At the r2SCAN+rVV10 level, K₂NaCaI₅ (space group No. 36) shows a ⟨q_Bader⟩(K) of 0.84 e, a ⟨q_Bader⟩(Na) of 0.85 e, a ⟨q_Bader⟩(Ca) of 1.53 e and a ⟨q_Bader⟩(I) of -0.81 e.
At the r2SCAN+U level, NiTe₂O₅ (space group No. 62) shows a zz component of the Ni electric-field-gradient tensor in its principal axis system of 3.15 ×10²¹ V/m², an EFG asymmetry parameter η at the Ni site of 0.78, a Ni quadrupolar coupling constant C_Q (absolute value) of 12.3 MHz and a position of the highest-frequency peak in the nickel NQR spectrum of 6.75 MHz.
According to r2SCAN, CaLaPt2Si2 (space group P-3m1) has a CIELAB lightness L* of 80, a CIELAB a* (+ red, − green) of -3, a b* coordinate in CIELAB colour space of 9 and a C* value in CIELAB color space of 10.
At the r2SCAN level, Na₂CuSiS₄ (space group No. 82) shows a zz component of the Cu electric-field-gradient tensor in its principal axis system of -7.98 ×10²¹ V/m², an EFG asymmetry parameter η at the Cu site of 0.00, a Cu quadrupolar coupling constant C_Q (absolute value) of 42.4 MHz, a position of the highest-frequency peak in the copper NQR spectrum of 21.2 MHz, a zz component of the Si electric-field-gradient tensor in its principal axis system of 1.14 ×10²¹ V/m² and an EFG asymmetry parameter η at the Si site of 0.00.